Simulation summary

We ran HSE06//r2SCAN+rVV10 on pristine rutile GeO<sub>2</sub>(110) after substitution of 2 Cl for each of 1.9 O/nm² (1.07 nm² surface cell) (remark: sensitive to the slab's thickness) and found that its surface-modification-induced change in vacuum level relative to the electrostatic potential at the slab center is 0.04 eV. When HCl adsorbed on clean Ge(100)-p(2×2) with tilted dimers, 0.8 molecules nm⁻² (1.28 nm² surface cell) is calculated with HSE06//r2SCAN+rVV10 (remark: r2SCAN+rVV10 missed its lab check on level shifts), the surface-modification-induced change in vacuum level relative to the electrostatic potential at the slab center is 0.28 eV.